Calculated properties

| compound | space group | case | functional | remark | result |
|---|---|---|---|---|---|
| low-cristobalite SiO2(101) (single-silanol coverage: 4.9 nm⁻²) | - | band of the O-H stretch of weakly hydrogen-bonded OH bonded to Si (the 2nd highest in wavenumber of 3 such; 2 modes per cell) at the reacting site after the step O-H* + HfCp2Cl2 → O-Hf(C5H5)2Cl* + HCl, A_cell = 1.6 nm² | PBEsol | not checked against measurements; the product may have lower forms; rough, from few k-points | IR band intensity per simulation cell (sum over both field directions parallel to the surface) 750 km/mol |
| monoclinic HfO2 | - | Ca-on-Hf substitution complexed with a N-on-O substitution, charge +2, spin 1/2, on the O site with 3 Hf at a mean 2.08 Å, about C1 symmetry, nucleus: O with 1 N at 1.36 Å, 2 Hf at 2.12 to 2.40 Å and 1 Ca at 2.29 Å, 1.36 Å from the atom with the most spin | HSE06 | - | p-projected spin magnetization within the atom's PAW sphere 0.089 electrons |
| a-InGaZnO4 model prepared by cooling at 3 K/ps | - | O atom (bonded to 1 In, 1 Ga and 1 Zn; 2.87 Å from the defect) at an O vacancy holding one H (charge -1; as H on metal; the missing O was bonded to 2 In and 1 Zn; nearest metals In at 1.8 Å, In at 1.9 Å, Zn at 2.2 Å, Ga at 3.3 Å and Zn at 3.5 Å) | r2SCAN | not checked against measurements; a learned potential made the glass; it may ionize in a larger cell; metals trap two of the electrons, and in HSE06 such forms are almost never as stable as charge +1; without the cell's charged background, about 0.2 eV higher per unit of positive charge; with the core hole its sign may differ | O 1s binding energy shift in the initial-state approximation, relative to the O mean in the pristine film -0.39 eV; initial-state ΔBE(O 1s) vs. the same atom without the defect 0.14 eV |
| cleavage of the Si–Ge bond by aqueous F⁻ in the SiHF2-GeH3 cluster model of SiGe | - | extra explicit waters: 3, etchant: 1 M, mechanism: associative | DLPNO-CCSD(T)/CBS//B3LYP-D4 plus ωB97M-V/SMD solvation | this method missed its lab check; ωB97M-V's barriers for Ge and SiGe are far above those from measured etch rates | Gibbs free energy of activation ΔG‡ at 25 °C for the greatest climb from the reactants or any previously reached minimum 44.3 kJ/mol; log₁₀(k_TST/s⁻¹) per bond (25 °C, [etchant] = 1 M) 5.0 |
| interstitial Ni in amorphous Y2O3 | - | EF = Eg/2 above the VBM | DD-PBE0 on r2SCAN geometries | not checked against measurements; a learned potential made the glass | most stable charge state 1 e |
| CHOH on CO-precovered Mo(110) (10.7 CO/nm²) | - | lateral cell area: 1.12 nm² | r2SCAN+rVV10//rev-vdW-DF2 | the same calculation in rev-vdW-DF2 missed its lab check on clean surfaces; an adsorbed state may be short-lived | change in adsorbate binding energy from the clean surface (positive = weakened, negative = strengthened) 0.68 eV |
| Mo_Zn-doped MgZnO2 (Pmc2_1, 3.12% of Zn sites, 6.6×10^20 cm^-3) | - | ordered alloy, periodic array of neutral dopants, at the undoped r2SCAN lattice, site symmetry 1, no spin-orbit coupling | LAK on r2SCAN geometries | not checked against measurements; another form is close in energy, and other methods may prefer it | Mo d-band center (minority spin, in the conduction band) relative to the valence band maximum 4.86 eV; bottom of the minority-spin Mo d level in the conduction band above the valence band edge 4.44 eV; highest energy of the minority-spin Mo d-like states in the conduction band above the top of the valence band 5.79 eV; minority-spin Mo d-level occupancy in the CB 0.0 %; share on Mo of the minority-spin Mo d level in the conduction band 62 % |
| 4H-SiC | P63mc | C on Si's site next to Ga on Si's site, 4H polytype, charge 0, spin 1/2, on the hexagonal site of Si and the quasi-cubic site of Si, about Cs symmetry, nucleus: C with 4 C at 1.59 to 1.68 Å, part of the defect, 1.59 Å from the atom with the most spin | HSE06 | - | ¹³C hyperfine A-tensor eigenvalue closest to zero -15.7 MHz; middle principal component of the carbon-13 HFC tensor (ordered by magnitude) -18.0 MHz; A(¹³C) principal value (largest in magnitude) -18.9 MHz; core-polarization contribution to the ¹³C isotropic hyperfine coupling constant 1.15 MHz |
| adsorbate-free Rh(111) | - | C atom (bonded to H, 2 C and Ru; C-C 1.41 to 1.43 Å, C-Ru 2.27 Å; one of 5 alike) of intact adsorbed RuCp2, adsorption density 1.01 nm⁻² | r2SCAN ΔSCF on r2SCAN+rVV10 geometries | not checked against measurements; partly dissociated, with a bond stretched by over 18%; at best metastable, as a reacted form is lower | vacuum-referenced C 1s binding-energy shift (work function of the adsorbate-free surface added) vs. C bonded to H, 2 C and Ru in gas-phase bis(cyclopentadienyl)ruthenium -0.45 eV; initial-state part of the C 1s shift (relative to C bonded to H, 2 C and Ru in gaseous RuCp2, after adding the adsorbate-free surface's work function) 1.86 eV; final-state (screening) part of the C 1s shift (relative to C bonded to H, 2 C and Ru in gaseous RuCp2, after adding the adsorbate-free surface's work function) -2.31 eV |
| MgSiO3 with an amorphous structure | - | reaction Si-O + H2 → Si-H + H-O of one molecule with one Si-O bond, at the bond with the most stable TS found | PBE0-D3(BJ) on r2SCAN+rVV10 geometries | barely checked against measurements; a learned potential made the glass; probably about 0.2 eV too low, to judge by coupled cluster on molecules; the search is unsure in glasses with a metal | activation energy relative to the molecule's lowest-energy state next to the bond 1.44 eV |
| NbN | P-6m2, #187 | O interstitial, O absorbed from O2 gas into its preferred site, coordinated to 3 Nb and 6 N | RPBE on rescaled r2SCAN geometries | not checked against measurements | heat of solution without zero-point correction 0.67 eV; solution energy including r2SCAN zero-point energy 0.75 eV |
| In-site-doped InGaZnO4 (R3m, Sb/(Sb + In) = 4 at.%, N_Sb = 4.9×10²⁰ cm⁻³) | - | host crystal with unmixed Ga and Zn layers at its undoped r2SCAN lattice constants, regularly spaced neutral dopants, without spin-orbit effects | TASK on r2SCAN geometries | not checked against measurements | theoretical band centre of the Sb s gap band above the VBM 1.81 eV; theoretical minimum energy of the Sb s in-gap band above the VBM 1.72 eV; theoretical top of the Sb s level in the gap above the valence band edge 1.83 eV; occupancy of the Sb s gap level 100 %; Sb localization of the in-gap Sb-s level 32 % |